Calculated properties

compound	space group	case	theory	remark	result
tetragonal WSi2	I4/mmm	-	PBEsol	-	average DOS within approximately ±0.2 eV of the Fermi level 0.084 states/eV per atom
CoAl7	P2/m	(110) surface, 7.2 Å film	LDA	doubtful	average DOS within approximately ±0.2 eV of the Fermi level 0.571 states/eV per atom
CoNiSi4	C2/m	(100) surface, 12.3 Å film	PBEsol	-	average DOS within approximately ±0.2 eV of the Fermi level 0.261 states/eV per atom
Ni2Cu3	I4/mmm, no. 139	-	PBEsol	doubtful	average DOS within approximately ±0.2 eV of the Fermi level 0.796 states/eV per atom
Mn2NiZn	P4/mmm, no. 123	(110)-oriented surface, 4.1 Å film	PBE	-	average DOS within approximately ±0.2 eV of the Fermi level 0.670 states/eV per atom; DOS spin polarization near E_F -28.63 %; highest spin moment of any atom 3.757 μB
Hf2CH	R-3m	(10-10) surface, 4.7 Å film	PBEsol	-	average DOS within approximately ±0.2 eV of the Fermi level 0.640 states/eV per atom
MoSi2C3	Imm2	(010) surface, 4.8 Å film	LDA	-	average DOS within approximately ±0.2 eV of the Fermi level 0.156 states/eV per atom
tantala	-	(010)-oriented film, about 13 Å thick, with S for the outermost O	PBE	doubtful	average DOS within approximately ±0.2 eV of the Fermi level 0.283 states/eV per atom
Re2N	P6_3/mmc, no. 194	(10-10)-oriented surface, 7.4 Å film	revPBE	-	average DOS within approximately ±0.2 eV of the Fermi level 0.625 states/eV per atom
B11 ZrAg	-	-	rev-vdW-DF2	-	average DOS within approximately ±0.2 eV of the Fermi level 0.576 states/eV per atom; average Fermi velocity 4.841 10⁵ m/s
FeBi2Se4	R-3m, no. 166	2D form, 2 layers	rev-vdW-DF2	-	average DOS within approximately ±0.2 eV of the Fermi level 0.535 states/eV per atom; DOS spin polarization near E_F -94.43 %; highest spin moment of any atom 3.275 μB
RhNiAs	P4/nmm	(100) surface, 5.3 Å film	r2SCAN	doubtful	average DOS within approximately ±0.2 eV of the Fermi level 0.628 states/eV per atom
yttrium tetraboride	P4/mbm, no. 127	(100)-oriented surface, 10.6 Å film	r2SCAN	-	average DOS within approximately ±0.2 eV of the Fermi level 0.225 states/eV per atom
Ni2InSb	Pmn2_1, no. 31	(100)-oriented surface, 7.7 Å film	LDA	-	average DOS within approximately ±0.2 eV of the Fermi level 0.596 states/eV per atom
Fe2CoPd	P4/mmm, no. 123	-	revPBE	-	average DOS within approximately ±0.2 eV of the Fermi level 0.695 states/eV per atom; average Fermi velocity 3.486 10⁵ m/s; DOS spin polarization near E_F -59.71 %; highest spin moment of any atom 2.861 μB
δ-titanium hydride	Fm-3m, no. 225	(111)-oriented surface, 23.0 Å film	PBEsol	-	average DOS within approximately ±0.2 eV of the Fermi level 0.649 states/eV per atom